DFT results

The (1 0 0) surface of U2Rh2In [#127] (3.8 Å slab) was studied in r2SCAN (remark: doubtful: it includes the strain energy of another functional's geometry), where its surface energy γ equals 1.56 J/m².

The (11-20) surface of Au3Zn [#187] (4.4 Å slab) was studied in LDA (remark: doubtful: it includes the strain energy of another functional's geometry), where its surface energy γ equals 1.73 J/m².

Within HSEsol, the (1 0 0) surface of CrAl [#129] (11.9 Å slab) (remark: doubtful: it includes the strain energy of another functional's geometry) is found to have a surface energy γ of 2.88 J/m².

Within SevenNet-l3i5 (machine-learned potential), the (0 0 1) surface of TlCO2H [#52] (5.8 Å slab) is found to have a surface energy γ of 0.16 J/m².

The (11-20) surface of Co3NiAl3 [#160] (4.0 Å slab) was studied in PET-OMat-S (machine-learned potential), where its surface energy γ equals 1.71 J/m².

Within optB86b-vdW, the (10-10) surface of Rh7Co2 [P-31m] (7.9 Å film) (remark: not the ground state; doubtful: it includes the strain energy of another functional's geometry) is found to have a surface energy γ of 2.72 J/m².

Within PBEsol, the (001) surface of Cr3Mn4 [I4/mmm] (9.7 Å film) is found to have a surface energy γ of 3.62 J/m².

The (11-20) surface of Sc2TeS [#194] (9.5 Å slab) was studied in PBEsol, where its surface energy γ equals 1.07 J/m².

Within HSE06, the (001) surface of HfIn2 [I41/amd] (20.1 Å film) (remark: doubtful: it includes the strain energy of another functional's geometry) is found to have a surface energy γ of 1.20 J/m².

The (010) surface of Ba2IrO3 [Immm] (4.0 Å film) was studied in PET-MAD-S 1.6 (machine-learned potential), where its surface energy γ equals 0.87 J/m².

The (10-10) surface of AlSiO3 [#162] (4.1 Å slab) was studied in PBEsol, where its surface energy γ equals 1.50 J/m².

Within PBEsol, the (1 1 0) surface of YScIn2N4 [#99] (4.7 Å slab) is found to have a surface energy γ of 0.94 J/m².

The (0 0 1) surface of AuSn [#62] (11.1 Å slab) was studied in PBEsol, where its surface energy γ equals 0.71 J/m².

Within MS-B86bl, the (1 1 0) surface of Hf5In [#123] (6.6 Å slab) (remark: doubtful: it includes the strain energy of another functional's geometry) is found to have a surface energy γ of 1.60 J/m².

Within LDA, the (1 0 1) surface of Cs2SeF4Cl2 [#87] (5.8 Å slab) (remark: doubtful: it includes the strain energy of another functional's geometry) is found to have a surface energy γ of 0.12 J/m².

The (11-20) surface of La2RhPtP2 [#187] (4.1 Å slab) was studied in PBEsol, where its surface energy γ equals 1.44 J/m².

The (0001) surface of Ba3CrN3 [P63/m] (8.1 Å film) was studied in r2SCAN, where its surface energy γ equals 0.63 J/m².

The (10-10) surface of Mg3Rh2NiIn3 [#189] (13.1 Å slab) was studied in SevenNet-l3i5 (machine-learned potential), where its surface energy γ equals 0.80 J/m².

Within r2SCAN, the (110) surface of Ta4Ru5Zn [P4/mmm] (6.7 Å film) is found to have a surface energy γ of 2.34 J/m².

The (0 1 0) surface of TiVO4 [#44] (9.4 Å slab) was studied in SOGGA (remark: doubtful: it includes the strain energy of another functional's geometry), where its surface energy γ equals 0.67 J/m².

Within r2SCAN, the (1 0 0) surface of alpha-yttrium sulfide fluoride (3.7 Å slab) is found to have a surface energy γ of 0.52 J/m².

Within r2SCAN, the (11-20) surface of SrAu2Cu [R-3m] (11.1 Å film) is found to have a surface energy γ of 0.88 J/m².

Within r2SCAN+SOC, the (1 0 1) surface of ScTi2Ga4 [#139] (8.3 Å slab) (remark: doubtful: it includes the strain energy of another functional's geometry) is found to have a surface energy γ of 1.51 J/m².

The (0 1 0) surface of LaPd8In2 [#2] (18.5 Å slab) was studied in r2SCAN+SOC (remark: doubtful: it includes the strain energy of another functional's geometry), where its surface energy γ equals 1.31 J/m².

Within HSE06, the (1 0 0) surface of WPtAu [#129] (5.5 Å slab) (remark: doubtful: it includes the strain energy of another functional's geometry) is found to have a surface energy γ of 1.95 J/m².

Within optB88-vdW, the (110) surface of Nb3Au [P4/mmm] (11.9 Å film) (remark: doubtful: it includes the strain energy of another functional's geometry) is found to have a surface energy γ of 2.13 J/m².

The (0 1 0) surface of ScIn2GaN4 [#8] (6.4 Å slab) was studied in r2SCAN+D3(BJ)-ATM (remark: doubtful: it includes the strain energy of another functional's geometry), where its surface energy γ equals 2.05 J/m².

Within r2SCAN, the (10-10) surface of TiRh3 [P63/mmc] (9.4 Å film) is found to have a surface energy γ of 2.46 J/m².

Within r2SCAN+D3(BJ), the (10-11) surface of magnesium hafnate [#148] (13.1 Å slab) is found to have a surface energy γ of 1.89 J/m².

Within r2SCAN, the (10-10) surface of Hf2V3Fe [#194] (13.3 Å slab) is found to have a surface energy γ of 2.53 J/m².

The (11-20) surface of Rh2Zn4GeSi [#187] (4.1 Å slab) was studied in r2SCAN, where its surface energy γ equals 1.40 J/m².

Within LDA, the (11-20) surface of MgCdSSe [#156] (6.3 Å slab) (remark: doubtful: it includes the strain energy of another functional's geometry) is found to have a surface energy γ of 0.60 J/m².